Computed values

| Formula | Space group | Case | Method | Remark | Result |
|---|---|---|---|---|---|
| cubic AlAu4 | P213, no. 198 | DFT-r2SCAN optimised crystal structure | LAK | - | areal ballistic conductance for transport normal to the (001) plane 0.329 ×10¹⁵ S/m²; areal ballistic conductance for transport normal to the (110) plane 0.333 ×10¹⁵ S/m²; areal ballistic conductance for transport normal to the (111) plane 0.336 ×10¹⁵ S/m² |
| the gas-phase dissociative electron attachment e⁻ + CrO2Me2 → CrO2Me + CH3⁻ | - | - | CCSD(T)//ωB97X-D3(BJ) | not checked against measurements; some of this molecule's thresholds have a large triples correction | thermochemical onset at 0 K 2.53 eV |
| gas-phase HCS fragmenting into CH and atomic sulfur | - | - | CCSD(T)//ωB97X-D3(BJ) | not checked against measurements | BDE(0 K) 5.93 eV |
| amorphous SiO2 with 4.1 OH per nm² | - | band of the symmetric Si-O stretch of OH bonded to Si (mixed with the motion of the slab's own bonds; one mode per cell) at the reacting site after the step O-H* + SiMe3Cl → O-SiMe3* + HCl, 1.5 nm² cell | rev-vdW-DF2 | such values missed their lab check in r2SCAN+rVV10; one small patch, and a learned potential made the glass; the product may have lower forms | harmonic vibrational wavenumber ν̃ 880 1/cm |
| a-InGaZnO4 (low density, 4.75 g/cc) | - | Zn atom (bonded to 3 O; to 4 O without the defect; 2.64 Å from the defect) at interstitial H (charge -1; as a hydroxyl; nearest metals Zn at 2.6 Å, In at 2.7 Å, Ga at 2.7 Å, Zn at 2.8 Å and Ga at 2.9 Å) | HSE06 on r²SCAN geometries | such values missed their lab check; a learned potential made the glass; metals trap two of the electrons, and in HSE06 such forms are almost never as stable as charge +1; includes a lasting rearrangement of the glass; the sign means little, as η is near 1 | ⁶⁷Zn quadrupole coupling C_Q (eQV_zz/h) 22.6 MHz |
| single substitutional Sb impurity in the surface plane of Ru(0001) | - | - | RPBE on rescaled rev-vdW-DF2 geometries | the same calculation in rev-vdW-DF2 missed its lab check on pure metals | ΔE for host + SbH3(g) → host with Sb in place of one Ru + 3/2 H2(g) + Ru(s) -2.65 eV; solute segregation energy (zero at the corresponding site 4.2 Å deep, negative where this site is more stable) -2.61 eV |
| NiAl(110) with 6.5 chlorine atoms per square nanometre on the terrace | - | etch step *NiCl + *Cl → NiCl2(g) (the Ni is an adatom, and takes Cl from the terrace), cell area 0.92 nm² | transition-state theory on rev-vdW-DF2//r²SCAN+rVV10 | not checked against measurements; the products lie above the transition state | log10 of the rate constant for crossing the barrier (in s⁻¹) at 25 °C 9.5; log10 of the rate constant for crossing the barrier (in s⁻¹) at 250 °C 10.8; log10 of the rate constant for crossing the barrier (in s⁻¹) at 600 °C 11.5 |
| bare wurtzite ZnO(10-10) | - | reaction Zn* + CH3SH(g) → Zn(SCH3)* + H* (on O) at a top Zn atom (originally bonded to 3 O), 1.34 nm² cell | r²SCAN+rVV10 | not checked against measurements | ligand uptake energy (negative = exothermic) -2.03 eV |
| gas-phase dissociation Ru(CO)4(OH2)⁻ (in loosely held pieces) → Ru(CO)3(OH2)⁻ (as loosely held pieces) + CO | - | - | ωB97M-V//ωB97X-D3(BJ) | not checked against measurements | dissociation energy (T = 0 K) 1.66 eV |
| amorphous mixed oxide of indium, gallium and zinc in the atomic proportions 1:3:2 | - | Ga atom (bonded to 4 O; 2.97 Å from the defect) at interstitial H (charge -1; as H on metal; nearest metals Ga at 1.6 Å, Zn at 2.0 Å, Ga at 2.6 Å, Ga at 2.9 Å and Ga at 3.0 Å) | r²SCAN | not checked against measurements; a learned potential made the glass; usually not the lowest form at this charge; without the cell's charged background, about 0.2 eV higher per unit of positive charge; with the core hole its sign may differ | Ga 1s BE shift (initial state only) vs. mean Ga BE of the defect-free film -0.11 eV; initial-state Ga 1s core-level binding energy shift relative to the same atom in the defect-free structure 0.01 eV |
| AlN(10-10), with one NH2 on each top Al and one H on each top N, after adsorbing 6.5 HCl per nm² | - | cell area 0.93 nm² | HSE06//r²SCAN+rVV10 | - | change in vacuum level on surface modification, aligned to the potential in the slab interior 0.64 eV |
| clean Si(001)-(2×1) capped with a single atomic layer of Sb | - | neutral Ge atom on Si's site, surface supercell of 2.36 nm² | rev-vdW-DF2//r²SCAN+rVV10 | r2SCAN+rVV10 missed its lab check; includes a rearrangement of the surface | segregation energy from the ninth to the third atomic layer (under a dimer row), negative if favourable 0.05 eV |
| the gas-phase ligand exchange Pt(acac)2 + AlCl3 → Pt(acac)Cl + Al(acac)Cl2 | - | acac: acetylacetonate | ωB97X-D3(BJ) | - | length of the reacting Pt–O bond in the first reactant 1.99 Å; Pt–O Mayer bond order in the first reactant (reacting bond) 1.21; Hirshfeld partial charge on the Pt atom of the first reactant 0.34 e; bond distance d(Al–Cl) (reactant 2, reacting bond) 2.07 Å; Al–Cl Mayer bond order in the second reactant (reacting bond) 1.27; Hirshfeld charge of the aluminum atom in the second reactant 0.54 e |
| clean Cu(111) | - | surface Cu atom (bonded to 9 Cu, and to N of the adsorbate; 0.2 Å above the adsorbate-free surface's top heavy atom) beside intact adsorbed HNMe2, 1.14 nm⁻² coverage | r²SCAN ΔSCF on r²SCAN+rVV10 geometries | its lab check passed, but had no case like this | Cu 2p3/2 BE (vs. EF, one-point calibration to experiment) 932.48 eV; EB(Cu 2p3/2) − EB(substrate Cu 2p3/2) -0.33 eV; initial-state Cu 2p3/2 chemical shift referenced to the substrate signal -0.23 eV; final-state term of ΔEB(Cu 2p3/2) relative to the substrate peak -0.10 eV |
| an O vacancy with added N near the interface of amorphous SiO2 on amorphous InGaZnO4 | - | 0.8 Å into the amorphous InGaZnO4 from interface 1 | TASK | one site in one model; the same calculation in HSE06 missed its lab check | thermodynamic charge-state transition energy (0/-1) measured from the valence band top of amorphous InGaZnO4 1.35 eV |
| partially F-substituted Si(100)-(2×1) with one OH and one H per dimer and all OH on the same side of the row, 1.7 OH nm⁻² exchanged for F | - | reaction OH(surface) + 1/2 F2(g) → F(surface) + 1/2 O2(g) + 1/2 H2(g), cell area 1.18 nm² | HSE06//r²SCAN+rVV10 | r2SCAN+rVV10 missed its lab check on metals | cumulative average reaction energy up to this coverage, starting from zero -0.66 eV |
| amorphous mixed oxide of indium, gallium and zinc in the atomic proportions 1:2:1 | - | Ga atom (bonded to 4 O; 2.71 Å from the defect) at interstitial H (charge -1; as H on metal; nearest metals In at 1.8 Å, Ga at 2.2 Å, Ga at 2.7 Å, Zn at 3.1 Å and In at 3.1 Å) | r²SCAN | not checked against measurements; a learned potential made the glass; usually not the lowest form at this charge; without the cell's charged background, about 0.2 eV higher per unit of positive charge; with the core hole its sign may differ | Ga 1s BE shift (initial state only) vs. mean Ga BE of the defect-free film 0.13 eV; initial-state Ga 1s core-level binding energy shift relative to the same atom in the defect-free structure -0.19 eV |
| decomposition of surface-bound CHCHC to surface-bound CCHC and H on Rh(111) with 4.0 coadsorbed I atoms per nm² | - | A = 1.01 nm² | harmonic transition-state theory on RPBE//rev-vdW-DF2 | - | log₁₀ of the forward rate constant kf (s⁻¹) at 200 °C 5.0; log₁₀ of the forward rate constant kf (s⁻¹) at 300 °C 6.5; log₁₀ of the forward rate constant kf (s⁻¹) at 400 °C 7.5; 300 °C reverse rate constant per site at unit coverages, log10(k/s⁻¹) 8.8 |
| free pair of neutral carbon and krypton atoms | - | spin treatment: unrestricted, state: lowest found | scalar-relativistic CCSD(T) | unlike r2SCAN's | net number of unpaired spins at a separation of 0.3 Å 0.00; net number of unpaired spins at a separation of 0.4 Å 2; net number of unpaired spins at a separation of 0.5 Å 0.00 |
| the reactant complex of the gas-phase ligand exchange MoO2F2 + AlI3 → MoO2FI + AlFI2 | - | singlet | ωB97X-D3(BJ) | - | r(Al–F) for the bond made in the reaction 4.42 Å; MBO of the Al–F bond that forms in the reaction 0.00 |
| reaction Mo(N(CH3)2)4(g) + Si2H6(g) → MoSi2(s) + 4 CH3NCH2(g) + 5 H2(g) | - | - | ωB97M(2) with measured sublimation enthalpies and rev-vdW-DF2's formation energy of the solid | the same calculation in ωB97M-V missed its lab check | ΔrH(298 K) 0.33 eV |
| reaction TaCl* → Ta* + Cl* on N-terminated ε-TaN(10-11) | - | - | optB88-vdW//rev-vdW-DF2 | this method puts whole depositions too far uphill | reaction energy with each species adsorbed separately 0.49 eV |
| tetragonal CuPSiZr | P4/nmm, no. 129 | DFT-r2SCAN optimised crystal structure | r²SCAN + SOC | - | product of bulk resistivity and electron mean free path for current along a, with constant mean free path 26.3 ×10⁻¹⁶ Ω m²; ρλ along the c axis at constant λ 56.9 ×10⁻¹⁶ Ω m²; constant-mean-free-path ρλ (harmonic mean over the three principal axes) 32.0 ×10⁻¹⁶ Ω m² |
| vacuum-separated ZrO2 (110) slab containing 6 cation planes and constructed from the tetragonal structure (space group P42/nmc) | - | indexed using lattice parameters 3.6, 3.6 and 5.2 Å, applied biaxial strain of +3%, nothing adsorbed, symmetry-restricted geometry | r²SCAN+rVV10 | not checked against measurements; keeps its phase only while its symmetry is held; the k-mesh can miss a band edge | ionisation energy (mean of both faces) 7.02 eV; mean of the top- and bottom-surface EAs 3.74 eV; calculated band gap (counting any surface states) 3.3 eV |
| vacancy-compensated Ca-doped Pca2₁ HfO2, Ca on 3.12% of cation sites and vacancies on 1.56% of O sites | - | (111) film, -3% biaxial strain, one Hf31CaO63 SQS | r²SCAN+rVV10 | not checked against measurements | a 5.168 Å; cell parameter b 4.972 Å; lattice constant c 5.017 Å |
| amorphous mixed oxide of indium, gallium and zinc in the atomic proportions 1:1:4 | - | In atom (with a share of the trapped electrons; neighbours O at 2.08, 2.12, 2.17 and 2.17 Å; nearest metal Ga at 2.77 Å; 2.55 Å from the defect) at an O vacancy holding one H (charge -1; as H on metal; the missing O was bonded to 1 In and 2 Zn; nearest metals Zn at 1.9 Å, Zn at 1.9 Å, In at 2.5 Å, Zn at 3.0 Å and Ga at 3.1 Å) | LAK on r²SCAN geometries | such values missed their lab check, which had only other elements; a learned potential made the glass; metals trap two of the electrons, and in HSE06 such forms are almost never as stable as charge +1; includes a lasting rearrangement of the glass | quadrupole coupling constant C_Q of ¹¹⁵In 164 MHz; asymmetry ηQ of the quadrupole coupling tensor 0.12 |
| GdScO3 | Pnma | - | DD-PBE0 on r²SCAN+rVV10 geometries | 4f levels left out | calculated band gap 6.6 eV |
| Si–Si bond cleavage by water in the Si cluster model SiH2(OH)-SiH2SiH3 in the aqueous phase | - | pure water, 3 explicit water molecules added, associative alternative to the lowest pathway identified | ωB97M-V/SMD//B3LYP-D4 | this method missed its lab check | free energy of activation ΔG_act (25 °C, max. rise from reactants or any prior minimum) 96.6 kJ mol⁻¹ |
| reaction cyclo[CH2CHCHCHCHCH]* → C6H6* + H* on Si-terminated C54-TiSi2(111) | - | - | harmonic transition-state theory on optB88-vdW//rev-vdW-DF2 | the same calculation in rev-vdW-DF2 missed its lab check on barriers | log₁₀ of the forward rate constant kf (s⁻¹) at 200 °C 9.3; log₁₀ of the forward rate constant kf (s⁻¹) at 300 °C 10.1; log₁₀ of the forward rate constant kf (s⁻¹) at 400 °C 10.6; 300 °C reverse rate constant per site at unit coverages, log10(k/s⁻¹) 2.6 |
| Au_1 on monolayer MoS2 | - | - | HSE06+D3(BJ)//r²SCAN+rVV10 | the same calculation in r2SCAN+rVV10 missed its lab check on metal adatoms | E_ads (vs. isolated atom, negative = bound) -0.940 eV |
| the reaction CHCHCHC* → CHCHC* + CH* on Si-terminated TiSi(210) (axes b < c < a) | - | - | rev-vdW-DF2 | this method missed its lab check | forward activation barrier from the adsorbed reactant 1.67 eV |
| vapor-phase conversion of Ru(C6H6) into RuH(C6H6)(OH) via H2O oxidative addition | - | - | ωB97M-V//ωB97X-D3(BJ) (ωB97X-V for some structures) | this method missed its lab check on activation energies | enthalpy of activation at 298 K (singlet pathway, from separated reactants) 31.6 kJ mol⁻¹ |